HSE06 run on InP, biaxial ε_∥ = -1.2%, (110) plane finished: calculated band gap = 1.13 eV [measured: unstrained InP (F-43m): band gap 1.29 eV (298 K)]
PBE+D3 run on Br2H2K2Zn (P4/mmm) finished: calculated band gap = 0.93 eV
PBE0@PBE run on InGa5P6 (P3m1) finished: calculated band gap = 2.39 eV
PBEsol run on C5Ta3W2 (R-3m), under an applied pressure of 2 GPa finished: calculated band gap = 0.00 eV